Calculated properties

Formula & Case & Theory & Remark & Result \\
\hline
bare W(110) surface & inhibitor layer of ethanethiol (bound by EtSH → C2H5S* + ½ H2), 1.48 nm² cell & optB88-vdW//r²SCAN+rVV10 & r2SCAN+rVV10 missed its lab check on layers' densities and losses; the full layer's count is a toss-up & θ_sat, until sites run out or further molecules gain over 2.0 eV less than the first 6.1 molecules per nm² \\
V(001)/P4mm-PbTiO₃(001)/V(001) junction in short circuit & 16 cation planes thick, ending in TiO2 below and PbO above, bcc V strained to fit the film, abrupt single-domain model & r²SCAN+rVV10 & not checked against measurements & lower principal misfit strain in the electrode fitted to the film (+ tensile, − compressive) -7.9 %; algebraically larger principal strain of the electrode made commensurate with the film (compression negative) -7.9 % \\
*CH₃CO → *CH₃C + *O over Mo(321) & - & rev-vdW-DF2 & this method missed its lab check & transition-state energy relative to the adsorbed reactant 0.24 eV \\
substitutional Zn on the W site in freestanding 2H-WS₂ monolayer & - & dielectric-dependent range-separated hybrid r²SCAN & - & upper limit of the stable charge-state range 1 e; lowest thermodynamically stable charge state -2 e \\